Computed values

[LDA (VWN)] NaCa3Zn2 (P4mm): density of states within about 0.2 eV of the Fermi level = 0.749 states/eV per atom
[vdW-DF2] RhPdAs (F-43m): density of states within about 0.2 eV of the Fermi level = 0.621 states/eV per atom, mean Fermi velocity = 4.137 10⁵ m/s
[vdW-DF3-opt2] InAgZn (P-6m2): density of states within about 0.2 eV of the Fermi level = 0.293 states/eV per atom, mean Fermi velocity = 11.11 10⁵ m/s
[HSE06+D3(BJ)] Sn2TaSe4Te2 (C2/m), under biaxial strain of -0.5% in the (001) plane: density of states within about 0.2 eV of the Fermi level = 0.205 states/eV per atom, energy relative to the unstrained cell = 0.254 meV/atom, mean in-plane stress, positive in tension = -0.372 GPa
[r²SCAN+rVV10] TiRu4Pt (F-43m): density of states within about 0.2 eV of the Fermi level = 1.567 states/eV per atom
[DFT-LDA] half-Heusler CuMgBi (F-43m), at 3 GPa: density of states within about 0.2 eV of the Fermi level = 0.183 states/eV per atom, mean Fermi velocity = 8.113 10⁵ m/s
[BLYP] Ga3AsSb2 (P3m1), on the lattice of Al3AsSb2: density of states within about 0.2 eV of the Fermi level = 0.055 states/eV per atom
[DFT (PBEsol)] Ti4Ta4CrMo (P-1), under biaxial strain of -2.4% in the (001) plane: density of states within about 0.2 eV of the Fermi level = 1.276 states/eV per atom, energy relative to the unstrained cell = 15.77 meV/atom, mean in-plane stress, positive in tension = -6.556 GPa
[DFT (r2SCAN)] Ti3Zr3Au2 (R32): density of states within about 0.2 eV of the Fermi level = 0.891 states/eV per atom
[DFT-LDA] Ba2Pt2Zn (Immm): density of states within about 0.2 eV of the Fermi level = 0.599 states/eV per atom
[rVV10] TaNb3Se2 (P4mm), under biaxial strain of -3% in the (001) plane: density of states within about 0.2 eV of the Fermi level = 0.774 states/eV per atom, energy relative to the unstrained cell = 33.44 meV/atom, mean in-plane stress, positive in tension = -9.001 GPa
[DFT-LDA] TiPdTe4 (P-3m1) (remark: doubtful: the average over energy may be far from the value at the Fermi level itself, and can even change the other way): density of states within about 0.2 eV of the Fermi level = 0.590 states/eV per atom
[vdW-DF-cx] RhNiZn2 (P4/mmm): density of states within about 0.2 eV of the Fermi level = 0.349 states/eV per atom, mean Fermi velocity = 5.046 10⁵ m/s
[PBEsol+U+SOC] GdPdZn2Al (Imm2): density of states within about 0.2 eV of the Fermi level = 0.541 states/eV per atom, largest spin moment on one atom = 6.892 μB, largest orbital moment on one atom, in size = 0.002 μB
[DFT (PBEsol)] Al4N2AsSb (Pmm2): density of states within about 0.2 eV of the Fermi level = 0.221 states/eV per atom
[DFT-LDA] ScZrRu2 (P4/mmm): density of states within about 0.2 eV of the Fermi level = 0.365 states/eV per atom, mean Fermi velocity = 7.051 10⁵ m/s
[DFT (r2SCAN)] Sc2NbAlC (P4/mmm), in the Sc2ZrAlC lattice: density of states within about 0.2 eV of the Fermi level = 0.536 states/eV per atom, Drude plasma energy (mean over directions) = 3.742 eV, Drude plasma energy (in the basal plane) = 3.321 eV, Drude plasma energy (along c) = 4.466 eV, resistivity times mean free path, ρλ (mean over directions) = 15.53 10⁻¹⁶ Ω m², resistivity times mean free path, ρλ (in the basal plane) = 18.53 10⁻¹⁶ Ω m²
[hybrid DFT (HSE06)] molybdenum diarsenide (C2/m), shear strain of +6.75% between the [001] and [010] directions: density of states within about 0.2 eV of the Fermi level = 0.137 states/eV per atom, energy relative to the unstrained cell = 15.83 meV/atom, shear stress = 4.391 GPa
[WC] Nb2VAu (P4/mmm): density of states within about 0.2 eV of the Fermi level = 0.903 states/eV per atom, mean Fermi velocity = 3.797 10⁵ m/s
[r²SCAN+rVV10] B4AlSb3As2 (Imm2), [001] axis strained uniaxially by +0.75%: density of states within about 0.2 eV of the Fermi level = 0.063 states/eV per atom
[BEEF-vdW] BaPd2Ge (R-3m): density of states within about 0.2 eV of the Fermi level = 0.636 states/eV per atom
[hybrid DFT (HSE06)] Ti2PdZn (I4/mmm): density of states within about 0.2 eV of the Fermi level = 0.876 states/eV per atom, mean Fermi velocity = 4.627 10⁵ m/s
[DFT-LDA] Cr2MoFe (Fm-3m), in the V2MoFe lattice: density of states within about 0.2 eV of the Fermi level = 1.439 states/eV per atom, spin polarisation near the Fermi level = 53.46 %, largest spin moment on one atom = 1.702 μB
[vdW-DF-C09] BaAu2Ga2 (I4/mmm): density of states within about 0.2 eV of the Fermi level = 0.572 states/eV per atom
[rSCAN] Ni5AgSn2 (Amm2): density of states within about 0.2 eV of the Fermi level = 0.589 states/eV per atom
[DFT (r2SCAN)] LaIr3Rh2 (P6/mmm): density of states within about 0.2 eV of the Fermi level = 1.150 states/eV per atom, Drude plasma energy (mean over directions) = 5.223 eV, Drude plasma energy (in the basal plane) = 5.002 eV, Drude plasma energy (along c) = 5.639 eV, resistivity times mean free path, ρλ (mean over directions) = 7.927 10⁻¹⁶ Ω m², resistivity times mean free path, ρλ (in the basal plane) = 8.906 10⁻¹⁶ Ω m²
[hybrid DFT (HSE06)] niobium diantimonide (Immm): density of states within about 0.2 eV of the Fermi level = 0.733 states/eV per atom
[DFT (PBEsol)] Nb2Ta3 (C2/m), in the Nb2Mo3 lattice: density of states within about 0.2 eV of the Fermi level = 1.257 states/eV per atom
[hybrid DFT (HSE06)] BaCa4Cd (P4/mmm), +3% biaxial strain in the (001) plane, other dimensions held: density of states within about 0.2 eV of the Fermi level = 0.948 states/eV per atom, energy relative to the unstrained cell = 8.353 meV/atom, mean in-plane stress, positive in tension = 0.969 GPa
[DFT (PBEsol)] InAl4P2Sb3 (R3m), in the InAl4P2As3 lattice: density of states within about 0.2 eV of the Fermi level = 0.101 states/eV per atom
[DFT (r2SCAN)] Pt2AuCu (P4/mmm): density of states within about 0.2 eV of the Fermi level = 0.840 states/eV per atom, mean Fermi velocity = 4.122 10⁵ m/s
[DFT (r2SCAN)] BaAuGaSn2 (I4mm): density of states within about 0.2 eV of the Fermi level = 0.322 states/eV per atom, Drude plasma energy (mean over directions) = 5.083 eV, Drude plasma energy (in the basal plane) = 5.681 eV, Drude plasma energy (along c) = 3.598 eV, resistivity times mean free path, ρλ (mean over directions) = 17.64 10⁻¹⁶ Ω m², resistivity times mean free path, ρλ (in the basal plane) = 14.32 10⁻¹⁶ Ω m²